| Formula | Space group | System | Theory | Remark | Total spin magnetic moment of the cell [μ_B] | Largest on-site spin moment [μ_B] |
|---|---|---|---|---|---|---|
| NiWO4 | P2/c, no. 13 | As atom occupying a W lattice site (As_W), doped with 25% arsenic | PBEsol+U | not the ground state | 7 | 1.787 |
| V4HfTiO10 | Amm2, no. 38 | N atom occupying an O lattice site (N_O) (next to 1 Hf and 2 V), 1 in every 30 substituted | AK13 | - | 23 | 1.933 |
| O1-NiO2 | P-3m1, no. 164 | Br atom occupying an O lattice site (Br_O), doped with 16.7% bromine | rev-vdW-DF2 | - | 1 | 0.226 |
| In2Ge2O7 | Fd-3m, no. 227 | Li atom occupying a Ge lattice site (Li_Ge), 1 in every 8 substituted | r²SCAN+rVV10 | - | 3 | 0.320 |
| ordered InTe0.5S0.5 | - | F atom occupying a S lattice site (F_S) in a sheet, 1 in every 9 substituted | r2SCAN | doubtful | 0.500 | 0.025 |
| Mg7ZnO8 | Cm | neutral Mg vacancy (site 6 of 7), 32-atom cell | optB86b-vdW+U | - | 2 | 0.479 |
| RbScCr2O8 | C2/m, no. 12 | neutral vacancy on the Sc sublattice (V_Sc), 48-atom host supercell | TASK | doubtful: the cell, or its vacuum, may be too small for this result | 0.998 | 0.112 |
| CsAgBr2Cl | I4/mmm | Se substituting for Cl, 1 in 6 | PBEsol | doubtful: the moment doesn't fit the electron count, so bands are partly filled on this k-mesh | 0.758 | 0.233 |